crystal & system & theory & remark & result \\
\hline
fluorine substituting for oxygen in amorphous gallium zinc oxide with Ga:Zn = 1:2 & at an O site originally bonded to Ga at 1.87 Å, Zn at 1.99 Å, Zn at 2.20 Å, Zn at 2.21 Å & HISS & a learned potential made the glass; not checked against measurements; one site in one model & Fermi level, counted upwards from the conduction band minimum, at which the ion takes two electrons and parts into a neutral O vacancy and a distant ion (charge +1) -0.30 eV \\
antipolar orthorhombic (Pbca) HfO2 with Y on 12.5% of the cation sites and compensating vacancies on 3.12% of the O sites & clamped to the polar phase's (001) plane at +2% biaxial strain, in its own lowest orientation, one quasi-random Hf28Y4O62 cell & r²SCAN+rVV10 & - & effective coordination number of Y 6.6; mean bond length of Y 2.292 Å; effective coordination number of Hf 6.6; mean bond length of Hf 2.136 Å; effective coordination number of O 3.4; mean bond length of O 2.147 Å \\
single Al adatom on monolayer WS2 under 1.5% of biaxial tension & - & GGA-PBEsol & the same calculation in r2SCAN+rVV10 missed its lab check on metal adatoms & adsorption energy from the free atom (negative if bound) -1.316 eV \\
am-HfO2 with a surface F concentration of 6.7 at./nm² & Si atom (in Cl5Si2; bonded to 2 Cl and Si, and to F of the surface) of reacted Si2Cl6 (split into Cl5FSi2 (with F from the slab, on Hf) and Cl (on Hf)), coverage 0.84 per nm² & HSE06 ΔSCF on r²SCAN+rVV10 geometries & not checked against measurements; one small patch, and a learned potential made the glass; the surface is metastable, as it has a lower form; other products may be lower & core-level Si 2p3/2 binding-energy shift (relative to Si bonded to 3 Cl and Si in gaseous Si2Cl6) 0.22 eV \\